We ran r²SCAN+rVV10 on Si(110), with one H on each top Si atom, after adsorbing 6.4 H per nm² (1.25 nm² cell) (remark: a rebuilt layer, which a real surface needn't reach; from a provisional projection) and found that its mean ICOHP of the intact back bonds to Si before the modification (surface Si bonded to 1 H of the added atoms) is -5.54 eV and its mean ICOHP of the intact back bonds to Si after the modification (surface Si bonded to 1 H of the added atoms) is -5.55 eV. We ran r²SCAN+rVV10 on the β-Si3N4(0001) surface with initial F and NH coverages of 6.0 and 6.0 nm⁻², respectively, after uptake of 5.3 HF per nm² (surface unit cell of 1.50 nm²) (remark: a rebuilt layer, which a real surface needn't reach; from a provisional projection) and found that its mean ICOHP of the intact back bonds to Si before the modification (lifted surface N bonded to 1 H of the added atoms) is -8.79 eV and its mean ICOHP of the intact back bonds to Si after the modification (lifted surface N bonded to 1 H of the added atoms) is -9.08 eV. We ran r²SCAN+rVV10 on HBr/SiO2(0001) (α-quartz, 4.9 molecules nm⁻² adsorbed on the clean siloxane-bridged surface) (surface unit cell of 1.44 nm²) (remark: a rebuilt layer, which a real surface needn't reach; from a provisional projection) and found that its mean ICOHP of the intact back bonds to Si before the modification (surface O bonded to 1 H of the added atoms) is -9.01 eV and its mean ICOHP of the intact back bonds to Si after the modification (surface O bonded to 1 H of the added atoms) is -9.13 eV.